DFT results

Crystal & Case & Theory & Remark & Result \\
\hline
gaseous WClBr2⁺ & triplet, cation of: dibromochlorotungsten & ωB97X-D3(BJ) & a ground state's spin is unsure & harmonic vibrational frequency of mode 1 of 6 (ascending order) 34 cm-1; harmonic vibrational frequency of mode 2 of 6 (ascending order) 43 cm-1; harmonic vibrational frequency of mode 3 of 6 (ascending order) 84 cm-1; harmonic vibrational frequency of mode 4 of 6 (ascending order) 310 cm-1; harmonic vibrational frequency of mode 5 of 6 (ascending order) 326 cm-1; harmonic vibrational frequency of mode 6 of 6 (ascending order) 481 cm-1 \\
clean (0001) facet of Ru & reaction Hf(MeCp)2Me(OMe) → C14H19HfO* + H* (by C-H scission; Hf(MeCp)2Me(OMe) = methoxo(methyl)bis(methylcyclopentadienyl)hafnium) at a full inhibitor layer of butylphosphonic acid (bound by BuPO3H2 → PC4H10O3* + ½ H2; 5.7 per nm²), less one molecule per cell,, 1.57 nm² of surface per supercell & r2SCAN+rVV10 & not checked against measurements; a product has no bond to the surface, and might desorb; the reference layer relaxed to a lower form & reaction energy with the products still adsorbed, referenced to the separated reactants 0.53 eV \\
Ge & divacancy ($\mathrm{V_{Ge}}$–$\mathrm{V_{Ge}}$), at the measured lattice, charge -2, spin 1, about C2h symmetry, nucleus: Ge with 4 Ge at 2.45 to 2.51 Å, 4.0 Å from the atom with the most spin, mean of 4 alike & r2SCAN on HSE06 geometries & the ground state is unsure; probably depends on the cell's size; the isotropic part lacks core polarization & ⁷³Ge isotropic HF parameter a -5.90 MHz; ⁷³Ge axial hyperfine parameter b (defined by A∥ = a + 2b) -0.67 MHz \\
amorphous HfO2 with 6.7 OH per nm² & reaction C2H5O* + H2 → EtOH + H* at a full inhibitor layer of ethanol (bound by EtOH + OH* → C2H5O* + H2O; 5.9 per nm²), 1.19 nm² cell, gas at 10 Pa & transition-state theory on r2SCAN+rVV10 & this method missed its lab check on layers' densities and losses; one patch of a glass that a learned potential made; the reference surface relaxed to a lower form & log10 of the site-normalised net rate (s⁻¹) at 150 °C, parallel reactions not considered -12.8; log10 of the site-normalised net rate (s⁻¹) at 250 °C, parallel reactions not considered -9.0; log10 of the site-normalised net rate (s⁻¹) at 350 °C, parallel reactions not considered -6.6; log10 of the site-normalised net rate (s⁻¹) at 450 °C, parallel reactions not considered -5.0 \\
4H-SiC & F–Al complex ($\mathrm{F_{i}}$–$\mathrm{Al_{Si}}$), 4H polytype, charge 0, Cs symmetry, local vibrational mode: the 3rd highest of 4, mostly of atoms other than the defect's F and Al, in a phonon gap & r²SCAN & - & fractional contribution to the mode kinetic energy from a C neighbour 2.36 Å away from the Al of the defect 0.59; fractional contribution to the mode kinetic energy from a Si neighbour 2.64 Å away from the Al of the defect 0.06; fractional contribution to the mode kinetic energy from a C neighbour 1.96 Å away from the Al of the defect 0.04; fractional contribution to the mode kinetic energy from a C neighbour 1.92 Å away from the Al of the defect 0.03; fractional contribution to the mode kinetic energy from a C neighbour 1.93 Å away from the Al of the defect 0.03 \\
O vacancy near the amorphous Al$_2$O$_3$/amorphous In$_3$GaZn$_2$O$_8$ interface & layer: amorphous Al$_2$O$_3$, distance from interface 1: 4.2 Å, bonded atoms: 3 Al & HISS & one site in one model; one charge is only metastable; not converged with the cell's size; a lower structure may be missing; the same calculation in HSE06 missed its lab check & (+2/+1) charge transition level above the VBM of amorphous In$_3$GaZn$_2$O$_8$ 4.61 eV; (+2/0) charge transition level above the VBM of amorphous In$_3$GaZn$_2$O$_8$ 4.48 eV \\
aqueous half-reaction [Ru(C5H7O2)(H2O)4]²⁺ + e⁻ ⇌ [Ru(C5H7O2)(H2O)4]⁺ & ligand, in any protonation state: acetylacetonate & r2SCAN-D4/SMD//B3LYP-D4 with no outer waters and a literature proton hydration energy & the same calculation in ωB97M-V/SMD missed its lab check; the method's mean absolute error on like measurements is 0.26 V; a structure keeps a stray imaginary mode & standard reduction potential vs. SHE -0.04 V \\
Al_4 on single-layer MoS$_2$ & lowest-energy geometry found, no chemical reaction with the support & HSE06+D3(BJ)//r2SCAN+rVV10 & the same calculation in r2SCAN+rVV10 missed its lab check & binding energy per atom relative to free atoms (positive = bound) 2.22 eV; energy to split into supported clusters of 2 and 2 atoms 1.81 eV \\
GaAs & As vacancy, total magnetic moment 0 μB for q = +3 and 1 μB for q = +2 & r²SCAN & one charge is never the lowest (negative U); other motions may carry the capture; one charge would lose its carrier to a band; such barriers missed their lab check, and real ones can be far lower & E$_b$ (Marcus), electron capture, q = +3 0.28 eV \\
GaF$_3$(01$\bar{1}$2) with one added GaF$_3$ unit & reaction Ga(hfac)2* + F* + Hhfac(g) → Ga(hfac)3* + HF(g) at the added Ga atom (originally bonded to 6 F), periodic surface cell, 2.01 nm² in area & ωB97M-V//r2SCAN+rVV10 & not checked against measurements; a state may be metastable & energy change on ligand uptake 0.05 eV \\
bare TiN(100) & reaction Mo(PhEt)2 → Mo(PhEt)* + PhEt* (Mo(PhEt)2 = bis(ethylbenzene)molybdenum) at a full inhibitor layer of bis(dimethylamino)dimethylsilane (bound by SiMe2(NMe2)2 → SiC4H12N* + C2H6N*; 1.1 per nm²), 1.78 nm² cell & r2SCAN+rVV10 & not checked against measurements; from a constrained structure, not a true saddle & activation energy from the adsorbed state 4.56 eV \\
Sn3 cluster adsorbed on Si(111) with 1 ML H (H to top Si atom ratio of 1:1) & lowest-energy geometry found, no chemical reaction with the support & GGA-PBEsol & the same calculation in r2SCAN+rVV10 missed its lab check; rests on an intact structure that is metastable against reacting with the surface; a cluster changed between flat and heaped in this method & −E$_{form}$ per atom of the adsorbed cluster, relative to isolated adatoms (positive = stable) 1.32 eV; dissociation energy for loss of one atom as an isolated adatom 2.13 eV \\